{"compound": "Ca3SbBO3", "space_group": "P63/mmc", "system": "temperature: 300", "method": "DFT-HSE06", "lattice thermal conductivity in its best direction at 300 K by the Boltzmann equation in HSE06 [W/(m K)]": 2.40, "mean lattice thermal conductivity with one isotope of each element at 300 K by the Boltzmann equation in HSE06 [W/(m K)]": 2.16, "share of the heat-carrying phonons' scattering that is by four-phonon collisions at 300 K by the Boltzmann equation in HSE06 [%]": 17.7, "free path beyond which half of the heat is carried at 300 K by the Boltzmann equation in HSE06 [nm]": 13.8, "lattice thermal conductivity along a at 300 K by the Boltzmann equation in HSE06 [W/(m K)]": 1.98, "lattice thermal conductivity along b at 300 K by the Boltzmann equation in HSE06 [W/(m K)]": 1.98}